Calculated properties

Q: What does DFT (r2SCAN) give for SrPdO2 [Cmme]?
A: The average Bader volume per Sr atom is 15.7 Å³, the average Bader volume per Pd atom is 16.5 Å³ and the average Bader volume per O atom is 12.2 Å³.

Task: estimate the DFT (r2SCAN) result for Ba2Au5Ga5 [Amm2].
Answer: density of states at the Fermi energy 0.27 per eV per atom

Q: What does DFT (r2SCAN) give for Sr3Pd4Al7 [C2/m]?
A: The E_form is -0.62 eV atom⁻¹.

Task: estimate the r2SCAN+U shifted to the HSE06 gap result for CrTaMoO6 [C2/c].
Answer: index of refraction at 589 nm for light polarized 32° from the c-axis 2.43, n(589 nm) at 33° from the a axis 2.59 and refractive index at 589 nm for light polarized along b 2.81

Q: What does r2SCAN+rVV10 give for MoO2Br2 [Cc]?
A: The elastic constant C11 is 31.6 GPa, the elastic constant C12 is 10.6 GPa, the elastic constant C13 is 11.3 GPa, the elastic constant C22 is 76.8 GPa, the elastic constant C23 is 42.8 GPa and the elastic constant C33 is 66.9 GPa.

Task: estimate the r2SCAN+rVV10 result for C8H24Cu5N34 [P-1].
Answer: per-atom electron population of the occupied H(1s) states 0.7 and centroid of the occupied H 1s PDOS (E_VBM = 0) -5.99 eV

Q: What does DFT (r2SCAN) give for CuNiSnS4 [Imma]?
A: The magnitude of the Ni quadrupole coupling constant is 1.65 MHz, the frequency of the uppermost Ni NQR line is 0.872 MHz, the EFG Vzz (Sn) is -4.79 ×10²¹ V/m² and the electric field gradient asymmetry η at the tin nucleus is 0.05.

Q: What does DFT (r2SCAN) give for Ba3Ni2Zn [Pnma]?
A: The average net Bader charge per Ba atom is 0.96 e, the average net Bader charge per Ni atom is -1.19 e and the average net Bader charge per Zn atom is -0.49 e.

Task: estimate the DFT (r2SCAN) result for Y2AgZn4Al3 [P-4m2].
Answer: product of resistivity and electron mean free path along the least favourable axis 17.4 ×10⁻¹⁶ Ω m²

Q: What does r2SCAN+U give for InCr2VO6 [R3]?
A: The average net Bader charge per In atom is 1.96 e, the average net Bader charge per Cr atom is 1.87 e, the average net Bader charge per V atom is 1.96 e and the average net Bader charge per O atom is -1.28 e.

Task: estimate the r2SCAN+rVV10 result for HBO2 [P21/c].
Answer: bulk modulus K 32 GPa

Task: estimate the DFT (r2SCAN) result for La3Rh4Ge4 [Immm].
Answer: average net Bader charge per La atom 1.57 e, average net Bader charge per Rh atom -0.84 e and average net Bader charge per Ge atom -0.34 e